crystal, symmetry, system, theory, remark, result
"*N₂O → *NO + *N on PF₃*-precovered Ru(0001), 2.9 PF₃* nm⁻²", -, 1.02 nm² surface supercell, r2SCAN+rVV10//rev-vdW-DF2, the same calculation in rev-vdW-DF2 missed its lab check on clean surfaces' barriers, "forward barrier E_a,fwd, referenced to the adsorbed reactant 0.16 eV; E_a,rev (from separately adsorbed products) 2.34 eV; saddle-point energy with respect to the gaseous reactant -1.27 eV; difference in gas-referenced transition-state energy between the covered and clean surfaces (covered − clean) 0.09 eV"
amorphous InGaZnO_x (In/Ga/Zn molar ratio 3/1/1), -, "O atom (bonded to 2 In and 2 Ga at 1.85 to 2.28 Å), non-defective cell, melt-quench realization 5", r2SCAN with semicore states, such values missed their lab check; a learned potential made the glass, ¹⁷O quadrupole coupling C_Q (eQV_zz/h) 2.31 MHz
CdSe, "F4̄3m, #216", "decohesion between adjacent (111) planes, split across an interplanar gap of 2.65 Å, exposing cadmium on one face and selenium on the opposite face", r2SCAN meta-GGA, on a k-mesh that may miss the band edges, calculated band-gap energy at an unrelaxed cleavage opening of 0.15 Å 0.95 eV; calculated band-gap energy at an unrelaxed cleavage opening of 0.3 Å 0.79 eV; calculated band-gap energy at an unrelaxed cleavage opening of 0.45 Å 0.58 eV; calculated band-gap energy at an unrelaxed cleavage opening of 0.6 Å 0.35 eV; calculated band-gap energy at an unrelaxed cleavage opening of 0.8 Å 0.00 eV; calculated band-gap energy at an unrelaxed cleavage opening of 1.05 Å 0.00 eV
RhSi, "Pnma, #62", Sbᵢ, r2SCAN meta-GGA, not checked against measurements; it pushes an atom of Si off its site, E_sol(Sb) vs. bulk Sb 3.52 eV
HfB₂, "P6/mmm, #191", "Ti diffusing by the vacancy mechanism, replacing hafnium, with a hafnium-site vacancy as its partner", optB86b-vdW on r2SCAN geometries, not checked against measurements; may not be converged with the cell's size, "vacancy–solute binding energy, positive for attraction 0.01 eV"
IrO₂, "P4₂/mnm, #136", "In_O, Δμ_i ≤ 0 and vacancy E_f ≥ 0 as the only bounds on the rich limits, no limits from other compounds", optB86b-vdW on r2SCAN geometries, not checked against measurements, heat of solution of bulk indium at the Ir-rich limit 4.77 eV; heat of solution of bulk indium at the O-rich limit 6.19 eV
diffusion of the interstitial C along the coincidence interface of C54 TiSi2(001) with two sheets of graphene, -, "matched at 1:4 surface cells, rotated by 0.1°, graphene strained by -2.8% and -3.4%, with a the shortest axis and c the longest", r2SCAN+rVV10, the same calculation in r2SCAN missed its lab check; an idealized interface; some host atoms leave their sites in the lowest form, "ΔE_seg (reference: same defect in bulk TiSi₂, negative = segregation favored) -1.57 eV"
a single Al adatom on monolayer WSe2, -, -, HSE06//r2SCAN+rVV10, the same calculation in r2SCAN+rVV10 missed its lab check on barriers; the program warned about an electronic state, minimum activation energy for surface diffusion by hopping 0.133 eV
surface reaction SiCl₃CH₃_ads → SiCl₂CH₃_ads + Cl_ads on tetragonal MoSi₂(110) terminated by both Mo and Si atoms, -, -, rev-vdW-DF2, not checked against measurements, reaction energy at infinite separation of the adsorbed species -0.33 eV
*CH₃CH₂CH → *CH₃CH₂C + *H over Ir(100), -, -, r2SCAN+rVV10//rev-vdW-DF2, not checked against measurements, reaction energy at infinite separation of the adsorbed species -0.96 eV
a single Cu adatom on two layers of pseudomorphic Ag on Pt(111), -, -, transition-state theory on PBEsol, "not checked against measurements; the added element's arrangement is assumed; only a scale, as the barrier is under 3 kT", single-path hopping rate in the most favorable direction at 25 °C 1.7e+11 s⁻¹; single-path hopping rate in the most favorable direction at 100 °C 2.7e+11 s⁻¹; single-path hopping rate in the most favorable direction at 250 °C 4.8e+11 s⁻¹; single-path hopping rate in the most favorable direction at 400 °C 6.6e+11 s⁻¹
monoclinic ZrO₂, -, "Si_Zr-N_O complex, charge +2, spin 1/2, on the O site with 3 Zr at a mean 2.09 Å, about C1 symmetry, nucleus: Si with 4 O at 1.71 to 1.79 Å and 1 N at 1.84 Å, part of the defect, 1.84 Å from the atom with the most spin", PBEsol on HSE06 geometries, the isotropic part lacks core polarization, ²⁹Si isotropic hf coupling (A_xx + A_yy + A_zz)/3 19.7 MHz; anisotropic ²⁹Si hyperfine constant b (A∥ = a + 2b) -0.86 MHz
CuAl₂, "I4/mcm, #140", "random substitution of aluminum by molybdenum, 2.9 defects per 100 lattice sites, i.e. 4% of the Al sublattice, static lattice, directionally averaged", r2SCAN + Kubo-Greenwood on PBEsol geometries, -, ρ_0 51.4 μΩ-cm; residual electrical resistivity normalized by defect concentration 18 μΩ cm per % of sites
sinoite (Si₂N₂O), -, "Sb_Si, total magnetic moment 1 μB for q = -2 and 0 μB for q = -3, metastable configuration at q = -3", r2SCAN + one-dimensional multiphonon theory with HSE06 coupling, "one charge is never the lowest (negative U); the same atoms are lower as another defect; the repulsion is overstated; depends on where the coupling is taken; such values missed their lab check badly, and real capture can be far faster", σ_n(T = 300 K) for direct multiphonon capture of an electron at a defect of charge -2 5.4e-22 cm²
Co on the Si site at the (101) twin boundary in MnP-type NiSi, -, areal solute density 1/1.01 nm⁻², RPBE, not checked against measurements; the solute relaxes over 1 Å off that site, "E_seg,min (from a substitutional site in bulk NiSi, negative if bound) -0.30 eV"
rhombohedral perovskite LaAlO₃, -, "Sb_Al, spin magnetic moments of 1 and 0 μB in charge states +1 and 0, respectively", DD-r2SCAN, one charge is never the lowest (negative U), E(+/0) - E_VBM 4.41 eV; E_CBM - E(+/0) 1.84 eV
MoS₂, -, "struck S lattice atom, 2H, 3-fold Mo-coordinated, 150 atoms at 0 K, r2SCAN+rVV10 cell, knock-on direction ~3° off [0001], 47° off a bond direction, 0.2 Å miss distance to the S atom 3.1 Å downstream, E_PKA = 32.6 eV, one trajectory", PBEsol on r2SCAN geometries, not checked against measurements, stored energy of the relaxed damage 6.21 eV
a 5-atom Pt cluster on monolayer 1T-PtSe2, -, unreacted with the surface, DFT (PBEsol), the same calculation in r2SCAN+rVV10 missed its lab check; rests on an intact structure that is metastable against reacting with the surface, energy of the heaped or upright form relative to the flat-lying form -0.63 eV
"bare cubic TaN(100), distorted", -, "surface Ta atom (bonded to 5 N, and to S of the adsorbate; 0.6 Å below the adsorbate-free surface's top heavy atom) beside intact adsorbed MeSH, coverage 0.65 per nm²", RPBE ΔSCF on r2SCAN+rVV10 geometries, "its lab check passed, but had no case like this; the thin slab distorts; the surface is metastable, as it has a lower form; the slab is probably too thin, so it may be 0.4 eV off", Ta 4f7/2 BE shift from the substrate signal -0.17 eV
the aqueous cleavage of the Si-O bond of Si(OSiH3)(OH)F-OSiH3 (a cluster model of SiO2) by two HF, -, "3 further explicit waters, etchant at 1 mol/L, its parts already together, an alternative to the lowest path found, associative path", LC-ωPBE-D3(BJ)/SMD//B3LYP-D4, this method missed its lab check, Gibbs free energy barrier at 25 °C (largest rise from the reactants or any preceding minimum) 52.1 kJ mol⁻¹
magnesium in place of an titanium atom in amorphous Ru₅₀Ti₅₀, -, site-averaged, PBEsol on r2SCAN geometries, not checked against measurements; a learned potential made the glass; only 1 site gave a value; sites were chosen for an easy hop of the host's atom, binding energy to a neighboring Ti vacancy (positive = attractive) -0.02 eV; activation barrier for a jump into an adjacent vacant Ti site 0.38 eV
amorphous In-Zn oxide (In:Zn = 1:3), -, "H atom (neighbours Zn at 1.66 Å (which has 3 O), Zn at 1.67 Å (3 O); nearest O at 2.72 and 2.85 Å) at an O vacancy holding one H (charge 0; as H on metal; the missing O was bonded to 4 Zn; nearest metals Zn at 1.9 Å, Zn at 2.1 Å, Zn at 2.1 Å, Zn at 2.7 Å and Zn at 3.3 Å)", LAK on r2SCAN geometries, a learned potential made the glass; the structure isn't a minimum in HSE06; it may ionize in a larger cell; this form is never the stable one in HSE06, integrated s spin density within the atom's PAW sphere 0.002 electrons
(101) surface of α-cristobalite SiO₂ with 4.9 chlorine atoms per square nanometer, -, "etch step (*O)3SiCl + HF(g) → (*O)2SiClF + *OH (HF breaking the Si-O back bond), 1.63 nm² supercell", r2SCAN+rVV10, charges from the smooth valence density, "overall Bader (AIM) charge on the atoms of gas-phase origin at the TS geometry -0.10 e; summed Bader partial charge of the atoms supplied by the gas (after reaction, before product desorption) -0.15 e"
a free-standing (0001) film of 7 cation layers cut from wurtzite (P63mc) AlN, -, "2×2 cell, with 3 × (OH⁻ added on the positive face and H⁺ added on the negative face), doped with 1 Y for Al per 33 Å² cell, dopants in the outermost cation layer at the polarization's negative face", r2SCAN+rVV10, this method missed its lab check; includes a lasting rearrangement of the host, ΔE_seg of Y from the middle of the slab (favorable if < 0) -0.094 eV per Y
bare anatase TiO2(101), -, "surface Ti atom (bonded to 5 O, and to F of the adsorbate; 0.4 Å below the adsorbate-free surface's top heavy atom; one of 2 alike) beside reacted XeF2 (split into Xe (with no bond to the surface) and 2 × F (on Ti)), coverage 0.86 per nm²", r2SCAN on r2SCAN+rVV10 geometries, other products may be lower, ground-state QTAIM charge of Ti 2.35 e; spread of the Ti 2p3/2 initial-state shifts across like atoms (highest minus lowest) 0.22 eV
alpha-Al₂O₃, "R3̄c, #167", "As_Al, total magnetic moment 1 μB for q = -3 and 0 μB for q = -4, metastable configuration at q = -4", DD-r2SCAN, one charge is never the lowest (negative U); an unsure charge correction; such values missed their lab check, "PL FWHM (0 K, hole capture, initial charge -4) 0.71 eV"
"*MoOF₄ → *MoOF₃ + *F on CH₃*-precovered Mo(110), 7.1 CH₃* nm⁻²", -, 1.12 nm² surface supercell, harmonic transition-state theory on r2SCAN+rVV10//rev-vdW-DF2, "the same calculation in rev-vdW-DF2 missed its lab check on clean surfaces' barriers; the barrier may be too high, as the path starts above the reactants' lowest state; the layer rearranges into a higher form than its reference, and a lower one may exist; any barrier to entering the layer is left out; may be too fast, as any rise to the separated fragments isn't counted", "log10(reaction probability per collision from the gas) at 300 °C, site blocking by the layer ignored 0.0"
(1̄11) face of monoclinic-phase HfO₂ hydroxylated to 2.3 terminal and 2.3 bridging OH nm⁻² with 2.3 coadsorbed H₂O nm⁻², -, "surface O atom (bonded to H and Hf, and to Ru of the adsorbate; accepting an H bond from O; level with the adsorbate-free surface's top heavy atom) beside intact adsorbed RuO4, areal coverage of 0.76 per square nanometer", r2SCAN on r2SCAN+rVV10 geometries, a bond of the surface opens, "ground-state QTAIM charge of O -1.23 e; QTAIM charge of O in the presence of the core hole, including the hole's charge -0.80 e"
CuAu-I Ga₀.₅Al₀.₅As, -, "Pd_Ga, alloy with ordered site occupancies, growth conditions best suited to forming the defect, μ_Pd − μ_Pd(elemental) = -0.75 eV, μ_Ga − μ_Ga(elemental) = -0.76 eV", r2SCAN with HSE06 band edges, not checked against measurements, defect formation energy of the +1 charge state for E_F at the valence band edge 1.94 eV; defect formation energy of the 0 charge state for E_F at the valence band edge 2.30 eV; defect formation energy of the -1 charge state for E_F at the valence band edge 3.07 eV; defect formation energy of the -2 charge state for E_F at the valence band edge 4.47 eV; defect formation energy of the -3 charge state for E_F at the valence band edge 6.38 eV; ΔH_f (E_F = E_VBM + E_g/2) 2.15 eV
amorphous In-Zn oxide (In:Zn = 1:2), -, "O atom (neighbours Zn at 1.91 Å (which has 4 O), Zn at 1.92 Å (4 O), Zn at 1.92 Å (4 O), Zn at 2.10 Å (4 O); 2.66 Å from the defect) at an O vacancy with one H 2.9 Å away (charge -1; as H on metal; the missing O was bonded to 4 Zn; the metals nearest to the vacant site are Zn at 1.5 Å, Zn at 1.6 Å, Zn at 1.8 Å, Zn at 2.3 Å and Zn at 3.2 Å)", r2SCAN meta-GGA, "such values missed their lab check; a learned potential made the glass; it may ionize in a larger cell; metals trap two of the electrons, and in HSE06 such forms are almost never as stable as charge +1; the sign means little, as η is near 1", ¹⁷O quadrupole coupling C_Q (eQV_zz/h) 2.07 MHz; quadrupolar asymmetry 0.89
the reaction Zr(CH3)2(Cp)* → Zr(CH3)2* + (Cp)* on Si-terminated ZrSi2(021) (axes c < a < b), -, -, harmonic transition-state theory on RPBE//rev-vdW-DF2, "only an estimate, as no saddle converged", "log10(k_1/s⁻¹), forward step, T = 200 °C -8.6; log10(k_1/s⁻¹), forward step, T = 300 °C -4.8; log10(k_1/s⁻¹), forward step, T = 400 °C -2.2; log10 of the reverse rate constant in s⁻¹ at 300 °C, per site at unit coverages 1.9"
Al2O3 on As-terminated In0.5Ga0.5As(001), -, O atom (bonded to 3 Al at 1.75 to 1.82 Å; 3.4 Å from the defect's centre; 2.1 Å into the amorphous Al2O3 from the interface) at interstitial H (charge +1; 0.3 Å into the amorphous Al2O3 from the interface) in a stack, HSE06 ΔSCF, atoms' shifts narrowly missed their lab check; one small model of the interface; the alloy is an ordered stand-in; includes a wider rearrangement of the stack, "ΔBE (O 1s, same atom, with defect minus without) 0.78 eV"